First-principles data

CsYSe₂ [R3m]; GGA-PBEsol; m_e*: 0.50 m_0
SrLi₆F₈ [R3̄]; GGA-PBEsol; m_e*: 0.69 m_0
ordered Ca₂Se₀.₅S₂.₅ [Cm]; GGA-PBEsol (remark: doubtful); m_e*: 0.31 m_0
β-strontium cyanamide, 2 GPa; GGA-PBEsol; m_e*: 0.58 m_0
MgZnGe2As4 [Pc]; HISS; m_e*: 0.11 m_0
BiSb₃S₂Te₄ [R3m]; r2SCAN+D3(BJ); m_e*: 0.16 m_0
In2GaAl3As4Sb2 [Cm]; HISS+SOC; m_e*: 0.10 m_0
AlInGa₄P₄Sb₂ [P1]; SOGGA; m_e*: 0.22 m_0
Ga₂SeS₄ [C2/m]; LDA; m_e*: 0.27 m_0
ordered Cd₀.₅Zn₀.₅Al₂O₄ [F4̄3m]; LDA; m_e*: 0.34 m_0
RbCs2As [Fm-3m]; vdW-DF3-opt1; m_e*: 0.16 m_0
CsRb₅Cl₂Br₄ [C2/m]; r²SCAN; m_e*: 0.40 m_0
ordered MgGeAs₁.₅P₀.₅ [C2]; LDA; m_e*: 0.09 m_0
Cu2ZnHfS4 [I-42m]; rSCAN (remark: doubtful); m_e*: 0.68 m_0
Sr₂CaBN₃ [P4/mmm]; GGA-PBEsol; m_e*: 0.29 m_0
BSi₂P [I4̄2d]; GGA-PBEsol (remark: doubtful: the gap is so narrow that the bands may be inverted); m_e*: 0.29 m_0
SrPbLaTaO6 [Cm]; OFR2; m_e*: 0.90 m_0
TiMn2O6 [P-31m]; PBEsol+SOC (remark: not the ground state; doubtful); m_e*: 2.63 m_0
Cs2MgBrClI2 [Immm]; r²SCAN; m_e*: 0.41 m_0
AgRhS₂ [R3̄m]; SOGGA; m_e*: 0.27 m_0
Ca₂LaNbO₆ [I4/m]; r2SCAN+D3(BJ)-ATM; m_e*: 0.97 m_0
Sr2SeH2 [P-3m1]; optB88-vdW; m_e*: 0.53 m_0
NaLa2TaS6 [R3]; r²SCAN (remark: doubtful); m_e*: 1.82 m_0
Cs2Ga2SeTe3 [C2]; GGA-PBEsol; m_e*: 0.34 m_0
ScZn₃GaSe₆ [R3m]; HSE; m_e*: 0.16 m_0
CdN₆ [C2]; MGGAC; m_e*: 0.79 m_0
BeCd2Zn2Te5 [Imm2]; GGA-PBEsol; m_e*: 0.10 m_0
ordered Al₂Se₁.₅S₁.₅ [P1]; r2SCAN+rVV10; m_e*: 0.51 m_0
Na₂YSbSe₄ [P2/m]; GGA-PBEsol (remark: doubtful); m_e*: 0.22 m_0
Ag₂LiInBr₂Cl₄ [P1]; r²SCAN; m_e*: 0.44 m_0
KBa2BiO [P4/mmm]; r²SCAN; m_e*: 0.15 m_0
LiAg₃HfSe₄ [P4̄3m]; r2SCAN+SOC; m_e*: 0.28 m_0